crystal & system & functional & remark & result \\
\hline
Cl substituting for Co at the Σ3 (112)[1-10] symmetric tilt grain boundary in fluorite CoSi2 & 0.96 solute atoms per nm² & r²SCAN & - & nearest-neighbor Cl-Si distance (shortest) 2.18 angstrom; Bader charge of the Cl solute -0.96 e; segregation-induced normal expansion of the grain boundary, relative to the undecorated boundary 0.08 angstrom \\
gas-phase ion-pair formation e⁻ + GaMe2(NC4H8) → GaMe(NC4H8)⁺ + CH3⁻ + e⁻ & ligand: pyrrolidino & ωB97M-V//ωB97X-D3(BJ) & not checked against measurements & thermochemical threshold at 0 K 9.19 eV \\
one Co atom on free-standing monolayer 1T-PtS2 with one S vacancy in the upper face & - & r2SCAN+rVV10 & this method missed its lab check & binding energy at the most stable site, relative to the free atom (positive = bound) 4.18 eV; ETS (through-sheet penetration, free atom = 0) -2.14 eV; lowest-energy-site energy with respect to bulk cobalt 0.71 eV; transition-state energy for passing through the sheet, relative to bulk Co 2.76 eV; relative energy of the deepest site (zero: adatom on pristine sheet) -1.78 eV; transition-state energy for passing through the sheet, relative to an adatom on the pristine sheet 0.27 eV \\
a-HfO2 with a surface OH coverage of 6.7 per nm² & reaction AsH3 → AsH2* + H* (with the H going to the surface's O), 1.19 nm² cell, gas at 10 Pa & transition-state theory on ωB97M-V//r2SCAN+rVV10 & r2SCAN+rVV10 missed its lab check on sticking probabilities; a by-product's leaving isn't counted; one patch of a glass that a learned potential made; other bonds change too; the product can fall back, so it assumes a further step that takes 1 s & common logarithm of the net per-site reaction rate in s⁻¹ at 150 °C, competition from other reactions ignored -15.1; common logarithm of the net per-site reaction rate in s⁻¹ at 250 °C, competition from other reactions ignored -14.5; common logarithm of the net per-site reaction rate in s⁻¹ at 350 °C, competition from other reactions ignored -14.1; common logarithm of the net per-site reaction rate in s⁻¹ at 450 °C, competition from other reactions ignored -13.7 \\